Computed values

1. SnBiSbTe₄, two-dimensional crystal: PBE valence band maximum below the vacuum level 4.90 eV
2. Ge₂PBr, two-dimensional crystal, both in-plane lattice constants changed by +2%: PBE+D2 valence band maximum below the vacuum level 5.45 eV
3. PbSnO₂, two-dimensional crystal: PBE0@PBE (remark: doubtful) valence band maximum below the vacuum level 6.64 eV
4. BiSb₃Se₆, two-dimensional crystal: PBE (remark: doubtful) valence band maximum below the vacuum level 5.18 eV
5. SnSb₂Te₄, two-dimensional crystal, both in-plane lattice constants changed by +2.4%: PBEsol valence band maximum below the vacuum level 5.15 eV
6. CdO, sheet, on the lattice of SnO: PBEsol valence band maximum below the vacuum level 5.47 eV
7. SnPt₂S₆, two-dimensional crystal: PBE valence band maximum below the vacuum level 6.41 eV
8. HfS₂ (hafnium disulfide), two-dimensional crystal: PBE+D3(BJ) valence band maximum below the vacuum level 6.34 eV
9. ordered W₀.₅Mo₀.₅S₂, two-dimensional crystal, uniaxially strained in-plane by +3%, normal to a shortest lattice vector: HSE03 valence band maximum below the vacuum level 6.14 eV
10. In2Ga2SSe3, sheet, +0.75% biaxial strain in its plane: PBE (remark: doubtful) valence band maximum below the vacuum level 5.92 eV
11. In2GaSb3S9, sheet: LDA (remark: doubtful) valence band maximum below the vacuum level 5.66 eV
12. ordered WS₀.₅Se₁.₅, two-dimensional crystal, uniaxially strained in-plane by +1.6%, normal to a shortest lattice vector: HSE06@PBE (remark: doubtful) valence band maximum below the vacuum level 5.57 eV
13. GeBiSbSe₄, two-dimensional crystal: MS2 valence band maximum below the vacuum level 5.67 eV
14. CuBr, sheet: PBE valence band maximum below the vacuum level 5.27 eV
15. ZrNBr (zirconium nitride bromide), two-dimensional crystal, lattice parameters set to ZrNCl values: revPBE valence band maximum below the vacuum level 6.05 eV
16. ZrPtS₄, two-dimensional crystal, uniaxially strained by +1.6% along a shortest lattice vector: revPBE valence band maximum below the vacuum level 5.97 eV
17. ZrS₂ (zirconium disulfide), two-dimensional crystal, uniaxially strained by +1.5% along a shortest lattice vector: r2SCAN valence band maximum below the vacuum level 6.79 eV
18. TeI (tellurium monoiodide), two-dimensional crystal, both in-plane lattice constants changed by +0.75%: PBEsol valence band maximum below the vacuum level 5.40 eV
19. MoSSe, two-dimensional crystal: WC (remark: doubtful) valence band maximum below the vacuum level 6.05 eV
20. In2SeS, sheet, -1% biaxial strain in its plane: PBEsol (remark: doubtful) valence band maximum below the vacuum level 6.33 eV
21. TlI (thallium(I) iodide), two-dimensional crystal, both in-plane lattice constants changed by +1.5%: rev-vdW-DF2 valence band maximum below the vacuum level 5.48 eV
22. PbTiBr₆, two-dimensional crystal, uniaxial Δa/a0 = +3.2% at fixed transverse dimensions, with a the shortest lattice vector: LDA valence band maximum below the vacuum level 6.86 eV
23. Sn2ZnO3, sheet, +4% biaxial strain in its plane: r2SCAN (remark: doubtful: it relaxed to a cell whose proportions differ from the given one's by over 8%) valence band maximum below the vacuum level 5.28 eV
24. WSeTe, two-dimensional crystal, both in-plane lattice constants changed by +4.5%: r2SCAN (remark: doubtful) valence band maximum below the vacuum level 4.69 eV
25. HfPtS₄, two-dimensional crystal: r2SCAN valence band maximum below the vacuum level 6.40 eV
26. GaN (gallium nitride), two-dimensional crystal: PBEsol valence band maximum below the vacuum level 5.39 eV
27. Sb2S3, sheet, +2% uniaxial strain in its plane, at right angles to a shortest lattice vector, other dimensions held: HSE06 valence band maximum below the vacuum level 5.76 eV
28. InS, sheet, +3.2% uniaxial strain in its plane, at right angles to a shortest lattice vector, other dimensions held: HSE06+D3(BJ)-ATM valence band maximum below the vacuum level 6.86 eV
29. GaNbS₂Se₂, two-dimensional crystal: PBE (remark: doubtful) valence band maximum below the vacuum level 5.46 eV
30. BiOBr (bismuth oxide bromide), two-dimensional crystal: r2SCAN valence band maximum below the vacuum level 7.45 eV
31. W2MoS3Se3, sheet, +1.2% uniaxial strain in its plane, at right angles to a shortest lattice vector: HSE06@PBE (remark: doubtful) valence band maximum below the vacuum level 5.49 eV
32. Bi4S3Te3, sheet, +1% uniaxial strain in its plane, at right angles to a shortest lattice vector: PBE (remark: doubtful) valence band maximum below the vacuum level 5.33 eV